KSr$_{2}$SbBr$_{8}$ in P2/m by r²SCAN+rVV10 → energy above the hull (EAH) 76 meV/atom, cohesive energy (E$_{coh}$) 3.32 eV atom⁻¹, calculated density 3.72 g/cm3, heat of formation with spin-orbit effects included -1.696 eV atom⁻¹
GdCoC$_{2}$ in Amm2 by r²SCAN → reflectance at a wavelength of 450 nm 43 %, reflectance at a wavelength of 550 nm 40 %, reflectance at a wavelength of 633 nm 37 %, reflectance at a wavelength of 650 nm 37 %